DFT results

With r²SCAN ΔSCF on r²SCAN+rVV10 geometries, we obtain for a surface Pd atom (bonded to 9 Pd, and to Si of the adsorbate; level with the adsorbate-free surface's top heavy atom; one of 5 alike) beside reacted Si2Cl6 (split into Cl3Si (on Pd), 2 × Cl (on Pd) and ClSi (on Pd)) on bare Pd(111) (coverage 0.95 per nm²) (remark: its lab check passed, but had no case like this; other products may be lower) a core-level Pd 3d5/2 binding energy (from the Fermi level, calibrated to one measured line) of 335.41 eV, a core-level Pd 3d5/2 binding-energy shift (relative to the substrate's own line) of 0.33 eV, an initial-state part of the Pd 3d5/2 shift (relative to the substrate's own line) of -0.11 eV and a final-state (screening) part of the Pd 3d5/2 shift (relative to the substrate's own line) of 0.44 eV.